First-principles data

compound & case & theory & remark & defect level (+5/+4) above E_V of a-InGa3Zn2O8 [eV] \\
\hline
an O vacancy with 2 N in place of 2 O beside it near the interface of amorphous HfO2 on amorphous InGa3Zn2O8 & 0.2 Å into the amorphous HfO2 from interface 1 & TASK & one site in one model; a metastable level in HSE06; the glass itself may hold the carrier; a nearby site is lower; a lower state of another sort isn't counted; includes a wider rearrangement of the stack; the same calculation in HSE06 missed its lab check & 0.82 \\